{"compound": "CaYPd6", "space_group": "P4/mmm", "system": "neutral Pd vacancy (next to 2 Ca, 8 Pd and 2 Y), 32-atom cell", "method": "SCAN+rVV10", "electronic density of states near the Fermi level (within about 0.4 eV) [states/eV per atom]": 0.653}
{"compound": "YPtSi", "space_group": "Pnma", "system": "neutral yttrium self-interstitial, 24-atom supercell", "method": "rev-vdW-DF2", "electronic density of states near the Fermi level (within about 0.4 eV) [states/eV per atom]": 0.413}
{"compound": "Sr2MgAu4Si3", "space_group": "P-4m2", "method": "DFT (r2SCAN)", "electronic density of states near the Fermi level (within about 0.4 eV) [states/eV per atom]": 0.358}
{"compound": "MgPd5Te", "space_group": "P4/mmm", "system": "neutral antisite palladium on the tellurium sublattice, 28-atom supercell", "method": "DFT (r2SCAN)", "electronic density of states near the Fermi level (within about 0.4 eV) [states/eV per atom]": 0.593}
{"compound": "Y3SnTe2", "space_group": "C2/c", "system": "iodine at the tellurium position (site 2 of 2), 1 of 12 replaced", "method": "DFT (LDA)", "electronic density of states near the Fermi level (within about 0.4 eV) [states/eV per atom]": 0.383}
{"compound": "EuAuAs", "space_group": "P6_3/mmc", "method": "DFT (PBEsol)", "electronic density of states near the Fermi level (within about 0.4 eV) [states/eV per atom]": 2.158, "spin polarization near the Fermi level [%]": 94.75, "maximum local spin moment [μB]": 6.836}
{"compound": "WPd12Sn3", "space_group": "P4/mmm", "system": "neutral palladium vacancy (site 3 of 5), 32-atom supercell", "method": "N12", "electronic density of states near the Fermi level (within about 0.4 eV) [states/eV per atom]": 0.546}
{"compound": "Ti4VC2N3", "space_group": "R3m", "system": "lead at the titanium position (site 1 of 4), 1 of 16 replaced", "method": "HISS", "electronic density of states near the Fermi level (within about 0.4 eV) [states/eV per atom]": 0.261}
{"compound": "YRuGa5", "space_group": "P4/mmm", "system": "iron at the ruthenium position, 1 of 4 replaced", "method": "r2SCAN-L", "electronic density of states near the Fermi level (within about 0.4 eV) [states/eV per atom]": 0.370}
{"compound": "Cu6ZnO8", "space_group": "Fm-3m", "method": "DFT (r2SCAN)", "electronic density of states near the Fermi level (within about 0.4 eV) [states/eV per atom]": 0.452}
{"compound": "TiTaCu2Ge4", "space_group": "P4mm", "system": "neutral tantalum vacancy, 32-atom supercell", "method": "mBEEF", "electronic density of states near the Fermi level (within about 0.4 eV) [states/eV per atom]": 0.368}
{"compound": "TiAgAl2", "space_group": "P4mm", "system": "neutral aluminum vacancy (next to 8 Al and 4 Ti), 32-atom supercell", "method": "SG4", "electronic density of states near the Fermi level (within about 0.4 eV) [states/eV per atom]": 0.620}
{"compound": "Ti2V2W3", "space_group": "R-3m", "system": "neutral titanium vacancy, 28-atom supercell", "method": "DFT (r2SCAN)", "electronic density of states near the Fermi level (within about 0.4 eV) [states/eV per atom]": 1.177}
{"compound": "NiCu2Al", "space_group": "P4/mmm", "system": "zinc at the aluminum position, 12.5% Zn substitution", "method": "HSE03", "electronic density of states near the Fermi level (within about 0.4 eV) [states/eV per atom]": 0.336}
{"compound": "Zr5Ti3N8", "space_group": "P2/m", "system": "neutral Ti vacancy (site 3 of 3), 32-atom cell", "method": "r2SCAN+D3(BJ)-ATM", "electronic density of states near the Fermi level (within about 0.4 eV) [states/eV per atom]": 0.322}
{"compound": "YZr3Al8", "space_group": "R3m", "system": "neutral interstitial boron, 36-atom supercell", "method": "DFT (PBEsol)", "electronic density of states near the Fermi level (within about 0.4 eV) [states/eV per atom]": 0.437}